Calculated properties

Q: What does r2SCAN-D4//PBE0-D3(BJ) give for the gas-phase reaction IrCp(CO)2 + NH3 → Ir(NH2)(CO)2 + CpH (remark: not checked against measurements)?
A: The ΔrH(298 K) is 139.1 kJ/mol.

Task: estimate the PBE0-D3(BJ) result for the gas-phase reaction SnH3(NCO) → SnH2 + HNCO (remark: not checked against measurements).
Answer: ΔrH(298 K) 121.2 kJ/mol and ΔrS(298 K, 1 bar) 138 J/(mol K)